CaMnO3 [Pnma, No. 62] by r2SCAN+rVV10 => density 4.68 g/cm³, energy above competing phases -9 meV/atom, cohesive energy 5.54 eV/atom